DFT results

| formula | case | theory | remark | result |
|---|---|---|---|---|
| a-SiO₂ surface with OH coverage of 4.1 nm⁻² | etch step (*O)3SiF + MeOH(g) → (*O)2SiF(OCH3) + *OH (MeOH breaking the Si-O back bond), at the Si that starts bonded to F at 1.58, O at 1.60, O at 1.61 and O at 1.63 Å, whose 1.63 Å bond breaks, 1.45 nm² cell | RPBE//r2SCAN+rVV10 | not checked against measurements; one patch of a glass that a learned potential made; one site of one small amorphous model; the reference surface relaxed to a lower form; the surface is metastable, as it has a lower form | initial-state adsorption energy Ead (negative for binding) -0.08 eV; reaction energy ΔEr (product relative to isolated reactants) -0.81 eV |
| (110) face of silicon capped with chlorine atoms | reaction GeH4(g) + Cl* → H* + GeH3Cl(g) (exchange with a surface group; the two bonds swap partners) at a surface Si atom, 1.25 nm² cell | rev-vdW-DF2//r2SCAN+rVV10 | not checked against measurements; includes the strain of a crowded layer | pre-reaction adsorption energy, negative when bound -0.16 eV; overall reaction energy, from separated reactants to separated products -0.23 eV; reaction energy ΔE, separated reactants → adsorbed products (before desorption) -0.49 eV; energy cost of desorbing the gaseous product from the surface 0.26 eV |